| Formula | Space group | Case | Theory | Remark | Result |
|---|---|---|---|---|---|
| zinc-blende SiGe | F-43m | interstitial W, an ordered alloy, charge +1, spin 1/2, about C3v symmetry, nucleus: W with 4 Si at 2.44 to 2.52 Å and 6 Ge at 2.79 to 2.87 Å, part of the defect and with the most spin | PBEsol on HSE06 geometries | transition-metal guests' couplings missed their lab check; sensitive to the k-mesh; much of the isotropic part may be the PAW potential's error; the PAW potential made test molecules' isotropic parts too large; rough, as it's sensitive to the k-mesh; the orbital term is left out, and may be large; the isotropic part lacks core polarization | ¹⁸³W Fermi contact coupling a_iso 3.29 MHz |
| hydroxylated monoclinic HfO2(-111), with 2.3 terminal OH, 2.3 bridging OH and 2.3 H2O per nm² | - | reaction O-H* + AlMe3 → O-AlMe2* + CH4 (first ligand exchange), 1.31 nm² cell | HSE06-D3(BJ)//r2SCAN+rVV10 | r2SCAN+rVV10 missed its lab check on barriers | transition state energy with respect to the isolated reactants -1.16 eV; E_a,rev (from adsorbed products) 2.24 eV |